DFT results

r²SCAN gives Y7Sc2Rh3Cu3 (space group R3) a formation energy of -0.48 eV/atom. r2SCAN+rVV10 predicts that NaMnBi (space group P4/nmm) has an effective hole mass mh* along the direction of largest mass of 3.42 m_0, an energy separation to the next band at the valence band maximum of 0.00 eV, a smallest vertical gap to the next band up among states near the conduction band edge of 0.00 eV and a minimum energy spacing between the highest and second-highest valence bands near the band edge of 0.00 eV. r²SCAN gives HfFeSn (space group F-43m) a net spin moment of 0.61 Bohr magnetons per atom. HSE predicts that KCd4SbP2 (space group R-3m) has a theoretical smallest direct band-gap energy Eg,dir of 0.40 eV. GGA-PBEsol gives LaSnH (space group Cmcm) a resistivity of a square wire of width 8 nm at 300 K of 50.7 μΩ-cm. r2SCAN+rVV10 predicts that Li2ZnGa (space group R-3m) has a transparency bandwidth above the lowest plasmon energy of 0.00 eV, a photon-energy span of the hyperbolic band of 0.00 eV, a C* of 49, a CIELAB lightness of 68, an a* of 49 and a b* of 7. r2SCAN+rVV10 predicts that AgBi2 (space group I4/mcm) has a ρ of 11.16 g cm⁻³, a decomposition energy ΔEd (compound minus competing phases) of 147 meV/atom, a cohesive energy of 2.61 eV/atom and a DOS at the Fermi level of 0.39 per eV per atom. r²SCAN gives Li2NbS3 (space group P-1) a theoretical smallest direct band-gap energy Eg,dir of 0.57 eV.